DFT results

[DD-RSH-CAM] SrZr₄(AsO₄)₆ [R3̄, No. 148], point defect Li_Sr: (0/-) charge transition level above the VBM = 2.74 eV, (0/-) charge transition level below the CBM = 6.24 eV
[r2SCAN with HSE06 band edges] chalcopyrite CuGaS₂ [I4̄2d, No. 122], point defect Co_Cu: number of unpaired electrons in the +1 charge state = 3, number of unpaired electrons in the 0 charge state = 2
[r²SCAN] HfO2 [Pca21], Al on Hf's site next to Sc on Hf's site: metastable (-/2-) charge transition level above the VBM = 0.62 eV
[r²SCAN] CuPS₃ [P4₂/mnm, No. 136], (1 0 0) slab, 2 S termination above S: tensile surface stress τ averaged over in-plane directions = 0.0 N/m
[r2SCAN with HSE06 band edges] BiMg₂O₂(PO₄) [Pnma, No. 62], point defect F_O, site 8d at 0.0 0.5 0.83, in the growth that favours it most: E_form (EF at midgap) = 0.42 eV
[r²SCAN] RbLaO₂ [R3̄m, No. 166], point defect V_La⁰, La-rich: formation energy E_f = 12.0 eV
[r2SCAN+U] Fe2(SO4)3 [R-3], (0001) surface, ending in Fe over 3 O, from the bulk band edges: ionization potential = 9.4 eV
[r²SCAN] WCo3 [Pmmn], (010) surface, ending in WCo over 2 Co: work function φ = 4.4 eV
[r2SCAN with HSE06 band edges] Sr₃Ga₃SbSi₂O₁₄ [P321, No. 150], point defect Hᵢ: number of unpaired electrons in the +1 charge state = 0.00, number of unpaired electrons in the 0 charge state = 1, number of unpaired electrons in the -1 charge state = 0.00
[r²SCAN] BaSnO₂ [P2₁/c, No. 14], (1 0 0) slab, O termination above Sn and O, from the bulk band edges: ionization potential = 5.3 eV
[HSE06] Sr₀.₂₅Ca₀.₇₅SiO₃ [P1̄, No. 2], random-alloy phase: calculated Eg (with SOC) = 6.46 eV, calculated band-gap bowing = 0.18 eV
[r2SCAN+rVV10 with HSE06 band edges] AgMg₂AlTe₄ [I4̄2m, No. 121], point defect Si_Al: number of unpaired electrons in the +1 charge state = 0.00, number of unpaired electrons in the 0 charge state = 1, number of unpaired electrons in the -1 charge state = 0.00
[r²SCAN] RuIrO₄ [I4₁md, No. 109], (1 0 0) slab, O termination above RuIrO₂: E_surf = 1.6 J m⁻²
[r2SCAN+rVV10] In4AsP3 [Amm2]: V/N = 26 Å3/atom
[HSE06] cubic Hf₃N₄, (1 1 0) slab, half a plane of Hf termination above HfN, from the bulk band edges: electron affinity (EA) = 1.6 eV
[r2SCAN+U] kosmochlor (NaCrSi₂O₆), (1 0 0) slab, half a plane of NaCr termination above O: offset of occupied surface levels above the VB edge = 0.70 eV, energy of the lowest unoccupied surface state below the CBM = 0.52 eV, tensile surface stress τ averaged over in-plane directions = -3.1 N/m
[r2SCAN with HSE06 band edges] CuAu-ordered GaAlN₂ [P4̄m2, No. 115], point defect Mg_Al, in the growth that favours it most (remark: further charges may be stable): E_form (EF at midgap) = 0.93 eV
[HSE06] rhodonite (MnSiO₃) [P1̄, No. 2], (1 1̄ 1) slab, O (out of MnO₂) termination above Mn (out of MnSiO₂), O (out of MnO), Mn (out of MnO), SiO₂ (out of MnSiO₂), O, MnO (out of MnO₂) and MnSiO, from the bulk band edges: ionization potential = 6.4 eV
[r²SCAN] CaPdAl [Pbcm, No. 57], (0 1 0) slab, half a plane of Al termination above Ca: work function φ = 3.5 eV
[HSE06] MgTi2O2(PO4)2 [P21/c], Al on Mg's site (remark: further charges may be stable): (+/0) charge transition level above the VBM = 3.97 eV, (+/0) charge transition level below the CBM = 1.10 eV
[r²SCAN] Ni3Sn4 [C2/m], (100) surface, ending in Sn over Ni: average surface formation energy = 1.13 J m⁻², average of the principal surface stresses (mean of both faces, tension positive) = 0.3 N/m
[r²SCAN] Au2InSn [Pmmn], (010) surface, ending in half a plane of InSn over 2 Au: tensile surface stress τ averaged over in-plane directions = 0.9 N/m
[HSE06] CaTa₂O(P₄O₁₃)(P₂O₇) [C2/m, No. 12], point defect V_Ca (remark: further charges may be stable): (0/2-) charge transition level above the VBM = 1.92 eV, (0/2-) charge transition level below the CBM = 2.89 eV
[r2SCAN+U] Ag₂CoScF₇ [Imma, No. 74]: distance to the convex hull = 19 meV per atom, crystallographic density Dx = 4.88 g/cm^3
[r2SCAN with HSE06 band edges] CaAgScS₃ [P2₁/m, No. 11], point defect Ag_Ca, in the growth that favours it most: formation energy E_f of the defect with charge 0 for a Fermi level at the top of the valence band = 0.71 eV, formation energy E_f of the defect with charge -1 for a Fermi level at the top of the valence band = 0.73 eV
[r²SCAN] Sc₅Si₂Te [I4/mcm, No. 140], (1 1 0) slab, half a plane of Sc₂Te₂ termination above 2 Sc: E_surf = 1.3 J m⁻²
[r²SCAN] Y₄Ni₃Pt [Pm, No. 6], (1 0 1) slab, half a plane of Y termination above Y, Y, Ni and Pt and, on the other side, half a plane of Y termination above Y, Ni and Ni: average surface formation energy = 1.28 J m⁻², average of the principal surface stresses (mean of both faces, tension positive) = 1.1 N/m
[r²SCAN] Sc₅SeS₅ [C2/m, No. 12], paired S-on-Se and Se-on-S antisites, charge: 0: close anti-site pair energy = -0.30 eV
[r2SCAN with HSE06 band edges] double perovskite Sr₂YTaO₆ (remark: only lower bounds): p-type Fermi-level pinning energy relative to the valence band maximum = 1.56 eV
[r²SCAN] diamond (C), Sn_C-Si_C associate: pair binding energy (positive = bound) for Si_C⁰ + Sn_C⁰ → (Si_C–Sn_C)⁰ = -3.50 eV
[r2SCAN with HSE06 band edges] Ba2SrO3 [Immm], Cr on Sr's site: full width at half maximum of the emission band at 300 K for electron capture at charge +3 = 0.75 eV
[HSE06] ZnS [F4̄3m, No. 216], Mn hopping between interstitial positions, zinc-blende, q = +2, unpaired electrons: 5: migration barrier in all three dimensions = 0.86 eV